Computed values

When Ba4Ag (space group #87) is calculated with r2SCAN meta-GGA, the field gradient Vzz (Ba) is -3.46 ×10²¹ V/m², the field gradient's asymmetry (Ba) is 0.81, the quadrupole coupling size (Ba) is 19.8 MHz, the highest NQR line (Ba) is 10.9 MHz, the field gradient Vzz (Ag) is -1.08 ×10²¹ V/m² and the field gradient's asymmetry (Ag) is 0.00. When Sr2Pt4AgIn3 (space group #115) is calculated with r2SCAN meta-GGA, the field gradient Vzz (Ag) is 0.31 ×10²¹ V/m². We ran r2SCAN meta-GGA on melt-quenched amorphous iron-cobalt-boron (79 at.% Fe, 8 at.% Co and 13 at.% B) (remark: a learned potential made the glass) and found that its Young's modulus is 132.459 GPa. When HgMo6S8 Chevrel phase is calculated with r2SCAN meta-GGA, the field gradient Vzz (Hg) is -51.2 ×10²¹ V/m², the field gradient's asymmetry (Hg) is 0.00, the quadrupole coupling size (Hg) is 479 MHz and the highest NQR line (Hg) is 239 MHz.